We ran GGA-PBE on tetragonal indium sodium oxide InNaO (space group P4/mmm, #123) and found that its formation energy is -0.9 eV per atom.